[HISS] a-In-Zn-O (In:Zn = 1:2) containing an H_i defect (remark: a learned potential made the glass; not checked against measurements; leaves out levels buried in the valence band; some of its traps are shallow in r2SCAN, and may ionise in a larger cell): standard deviation over sites of the filled Kohn-Sham defect level (charge -1, as a hydroxyl beside two trapped electrons) = 0.54 eV
[HSE06 (relaxed in HSE06)] an O vacancy holding one H in amorphous In-Ga oxide (In:Ga = 1:2) (remark: a learned potential made the glass; not checked against measurements; leaves out levels buried in the valence band; some of its traps are shallow in r2SCAN, and may ionise in a larger cell): σ(occupied KS defect level) over sites, q = -1 = 0.25 eV
[HISS] V_OH defect (one H inside an O vacancy) in a-In-Ga-Zn-O with In:Ga:Zn = 2:1:2 (remark: a learned potential made the glass; not checked against measurements; leaves out levels buried in the valence band; some of its traps are shallow in r2SCAN, and may ionise in a larger cell): σ(occupied KS defect level) over sites, q = -1 = 0.37 eV
[r²SCAN] an O vacancy holding one H in amorphous InGaZnO4 of low density (5.53 g/cm³) (remark: a learned potential made the glass; not checked against measurements; leaves out levels buried in the valence band; some of its traps are shallow in r2SCAN, and may ionise in a larger cell): σ(occupied KS defect level) over sites, q = -1 = 0.32 eV
[DD-PBE0] hydrogen interstitial (H_i) in a-In-Ga-Zn-O with In:Ga:Zn = 4:1:1 (remark: a learned potential made the glass; not checked against measurements; leaves out levels buried in the valence band; some of its traps are shallow in r2SCAN, and may ionise in a larger cell): standard deviation over sites of the filled Kohn-Sham defect level (charge -1, as a hydroxyl beside two trapped electrons) = 0.43 eV
[HSE] oxygen vacancy (V_O) in amorphous indium zinc oxide with In:Zn = 5:1 (remark: a learned potential made the glass; probably too shallow; leaves out levels buried in the valence band; some of its traps are shallow in r2SCAN, and may ionise in a larger cell): σ(occupied KS defect level) over sites, q = 0 = 0.36 eV
[r²SCAN] interstitial H in amorphous In-Ga-Zn oxide (In:Ga:Zn = 5:1:6) (remark: a learned potential made the glass; not checked against measurements; leaves out levels buried in the valence band; some of its traps are shallow in r2SCAN, and may ionise in a larger cell): standard deviation over sites of the filled Kohn-Sham defect level (charge -1, as a hydroxyl beside two trapped electrons) = 0.22 eV